{"formula": "monoclinic Ca1 N1 Sb1", "sg": "P21/m, no. 11", "xc": "PET-OMAD-S (machine-learned potential)", "bulk modulus [GPa]": 53}
{"formula": "rhombohedral As1 Bi3 Te6", "sg": "R3m, no. 160", "xc": "MACE-MPA-0+D3(BJ) (machine-learned potential)", "bulk modulus [GPa]": 42}
{"formula": "rhombohedral O6 Sc1 V3", "sg": "R3, no. 146", "xc": "DFT (PBEsol)", "bulk modulus [GPa]": 225}
{"formula": "Cd6S2Te3Se", "sg": "P1", "xc": "Stillinger-Weber (force field)", "bulk modulus [GPa]": 49}
{"formula": "rhombohedral C1 Sb1 Zr6", "sg": "R-3, no. 148", "xc": "MACE-MPA-0 (machine-learned potential)", "bulk modulus [GPa]": 107}
{"formula": "RbKPdBr4", "sg": "Pmmm", "xc": "DFT (PBEsol)", "bulk modulus [GPa]": 11}
{"formula": "tetragonal Cu1 Mo1 Ti1", "sg": "P4/nmm, no. 129", "xc": "EAM (force field)", "bulk modulus [GPa]": 141}
{"formula": "trigonal Ag3 Ca2", "sg": "P-3m1, no. 164", "xc": "HISS", "bulk modulus [GPa]": 26}
{"formula": "tetragonal Fr1 Ga1 O2", "sg": "I-42d, no. 122", "xc": "HSE06 hybrid DFT", "bulk modulus [GPa]": 72}
{"formula": "NaGaGeO4", "sg": "I-4", "xc": "PET-OMAD-S (machine-learned potential)", "bulk modulus [GPa]": 46}
{"formula": "trigonal Mg1 S2 Te1 Zn2", "sg": "P3m1, no. 156", "xc": "PET-OMat-S (machine-learned potential)", "bulk modulus [GPa]": 52}
{"formula": "tetragonal Al4 Cu1 Ti5", "sg": "P4/mmm, no. 123", "xc": "EAM (force field)", "bulk modulus [GPa]": 76}
{"formula": "orthorhombic Hf3 Pb1", "sg": "Cmcm, no. 63", "xc": "SevenNet-0 (machine-learned potential)", "remark": "doubtful", "bulk modulus [GPa]": 107}
{"formula": "Mo6AlGe", "sg": "Pm-3", "xc": "PET-OMat-S (machine-learned potential)", "bulk modulus [GPa]": 222}
{"formula": "MgHg2Zn5Te8", "sg": "P3m1", "xc": "PET-OMAD-S+D3(BJ) (machine-learned potential)", "bulk modulus [GPa]": 49}
{"formula": "rhombohedral S1 Sc4 Se3 Te2", "sg": "R3m, no. 160", "xc": "rVV10", "bulk modulus [GPa]": 36}
{"formula": "tetragonal Bi1 Lu2 N1", "sg": "P4/nmm, no. 129", "xc": "DFT (PBEsol)", "bulk modulus [GPa]": 82}
{"formula": "tetragonal Ca3 Sr1 Zn2", "sg": "P4mm, no. 99", "xc": "PET-OMat-S (machine-learned potential)", "bulk modulus [GPa]": 22}
{"formula": "PbNb2O6", "sg": "C2/m", "xc": "MACE-MPA-0 (machine-learned potential)", "bulk modulus [GPa]": 91}
{"formula": "Y2RuMg", "sg": "P4/mmm", "xc": "MACE-MPA-0 (machine-learned potential)", "bulk modulus [GPa]": 41}
{"formula": "orthorhombic Cu2 Ni1 W1", "sg": "Pmmm, no. 47", "xc": "PET-OMat-S (machine-learned potential)", "bulk modulus [GPa]": 192}
{"formula": "cubic Co4 Pt1 Ti1", "sg": "F-43m, no. 216", "xc": "DFT (PBEsol)", "bulk modulus [GPa]": 229}
{"formula": "Ru3Zn", "sg": "Pmmm", "xc": "HSE06 hybrid DFT", "bulk modulus [GPa]": 273}
{"formula": "Ga4Pb", "sg": "I4/m", "xc": "PET-OMat-S (machine-learned potential)", "bulk modulus [GPa]": 45}
{"formula": "tetragonal Au2 Ca3 Sb2 Sr1", "sg": "P-4m2, no. 115", "xc": "SOGGA", "bulk modulus [GPa]": 49}
{"formula": "hexagonal Al3 Cu1 Sc3 Si2", "sg": "P-62m, no. 189", "xc": "MACE-MPA-0 (machine-learned potential)", "bulk modulus [GPa]": 101}
{"formula": "Ba2ZrTaO6", "sg": "Fm-3m", "xc": "SevenNet-0 (machine-learned potential)", "bulk modulus [GPa]": 151}
{"formula": "orthorhombic C2 Si1 Zr1", "sg": "Pmn21, no. 31", "xc": "DFT (PBEsol)", "bulk modulus [GPa]": 209}
{"formula": "triclinic As4 Ca4 Hg1 Zn3", "sg": "P1, no. 1", "xc": "PET-MAD-S 1.6+D3(BJ) (machine-learned potential)", "bulk modulus [GPa]": 54}
{"formula": "MgB2Se4", "sg": "I4/m", "xc": "DFT (PBEsol)", "bulk modulus [GPa]": 35}
{"formula": "HfSnSe2Te2", "sg": "P-3m1", "xc": "HSE06+D3(BJ)", "bulk modulus [GPa]": 40}
{"formula": "tetragonal Ca2 Ga3 Sr1", "sg": "P4/mmm, no. 123", "xc": "DFT (PBEsol)", "bulk modulus [GPa]": 39}